First-principles data

crystal  system  functional  remark  result
hydroxylated (101) face of α-cristobalite SiO2 with 4.9 OH nm⁻² present as single silanols  band of the rock of CH3 bonded to N (mixed with the antisymmetric deformation of CH3 bonded to N; Si-N stretch of N bonded to two C and Si; the highest in wavenumber of 4 such; one mode per cell) at the reacting site after the step Hf-O-H* + SiH(NMe2)3 → Hf-O-SiH(NMe2)2* + HNMe2 (earlier: HfCl4 binds at O-H and loses Cl as HCl, then H2O replaces the grafted group's Cl with OH, releasing HCl (three times)), cell covering 1.6 square nanometres  r2SCAN+rVV10  such values missed their lab check in r2SCAN+rVV10; the product may have lower forms  wave number (harmonic) 1333 1/cm; harmonic wavenumber after deuteration (H → D) 1266 1/cm
hydroxylated (-111) surface of monoclinic HfO2 with 2.3 terminal OH/nm² and 2.3 bridging OH/nm²  band of the O-H stretch of OH bonded to Hf and Ru (one mode per cell) at the reacting site after the step O-H* + Ru(EtCp)(dmpd) → O-Ru(EtCp)* + Hdmpd (dmpd = 2,4-dimethylpentadienyl), cell covering 1.3 square nanometres  r2SCAN+rVV10  such values missed their lab check in r2SCAN+rVV10; the product may have lower forms  wave number (harmonic) 3830 1/cm; anharmonic frequency (Morse estimate) 3640 1/cm; harmonic wavenumber after deuteration (H → D) 2788 1/cm
clean Si(001)-(2×1) surface  band of the scissor of SiH2 bonded to Cl and Ge (one mode per cell) at the reacting site after the step SiH3Cl(g) → SiH2Cl* + H* (at neighbouring atoms of two dimers in one row (bare Si and bare Ge)), cell covering 2.4 square nanometres  rev-vdW-DF2  the product may have lower forms  wave number (harmonic) 897 1/cm
clean Mo(110)  band of the rock of CH3 bonded to three Mo (mixed with the symmetric Mo-C stretch of CH3 bonded to three Mo; the lower in wavenumber of 2 such; one mode per cell) at the reacting site before the step Me* → CH2* + H* (earlier: Me is adsorbed alone), cell covering 1.1 square nanometres  rev-vdW-DF2  such values missed their lab check in r2SCAN+rVV10  wave number (harmonic) 442 1/cm